First-principles data

[HSE06 on r²SCAN geometries] am-InGaZnO4, O atom (neighbours Ga at 1.89 Å (which has 4 O), Zn at 1.98 Å (4 O), Zn at 2.15 Å (5 O); H at 2.23 Å; 2.23 Å from the defect) with the most spin in its sphere at interstitial H (charge 0; as H on metal; nearest metals Zn at 1.7 Å, Ga at 2.2 Å, Zn at 2.8 Å, Ga at 2.8 Å and Ga at 3.0 Å) (remark: a learned potential made the glass; this form is never the stable one in HSE06): ¹⁷O isotropic hfcc = -42.0 MHz, principal value of A(¹⁷O) with the smallest magnitude = 3.0 MHz, intermediate-magnitude principal value of the ¹⁷O hyperfine tensor = 3.0 MHz, largest-magnitude ¹⁷O A-tensor principal component = -133 MHz